DFT results

formula; case; functional; remark; result
methyl-functionalized amorphous SiO₂ (model of SiOCH) with 2.8 Si-CH₃/nm² and 1.4 OH/nm²; "reaction Ru(tmm)(CO)3 → Ru(tmm)(CO)2* + CO (Ru(tmm)(CO)3 = tricarbonyl(trimethylenemethane)ruthenium) at a full inhibitor layer of acetic acid (bound by AcOH + OH* → C2H3O2* + H2O; 0.7 per nm²), in-plane cell area 1.45 nm²"; r2SCAN+rVV10; "an unconfirmed saddle; one patch of a glass that a learned potential made; the slab may have a lower form"; "reacting Ru-O distance at the transition state 2.71 Å; reacting Ru-C distance at the transition state 2.79 Å"
bare CoSi2(111), ending in a Si-Co-Si trilayer; "C atom (bonded to 2 F and C, and to Si of the surface; one of 2 alike) of intact adsorbed hexafluorobutadiene, coverage 0.91 per nm²"; r2SCAN+rVV10; at best metastable, as a reacted form is lower; "bond length C-F 1.37 Å; bond length C-C 1.50 Å; bond length C-Si (to the surface) 1.99 Å; height above the adsorbate-free surface's top heavy atom 1.9 Å"
Mo (110), bare; "reaction MoO2Cl2 → MoO2Cl* + Cl* at a full inhibitor layer of chlorotrimethylsilane (bound by SiMe3Cl → SiC3H9* + Cl*; 2.0 per nm²), in-plane cell area 1.54 nm²"; r2SCAN+rVV10; "an unconfirmed saddle; the inhibitors move aside, over an unknown barrier"; Bader charge of the reacting Cl atom at the transition state -0.63 e
Cu (111), bare; full inhibitor layer of chlorotrimethylsilane (bound by SiMe3Cl → SiC3H9* + Cl*), 1.48 nm² supercell, coverage of 2.0 molecules/nm²; rev-vdW-DF2//r2SCAN+rVV10; "r2SCAN+rVV10 missed its lab check on layers' densities and losses; this layer may not form"; "mean reaction energy per molecule -0.68 eV; reaction energy of putting back the most weakly held molecule -0.80 eV"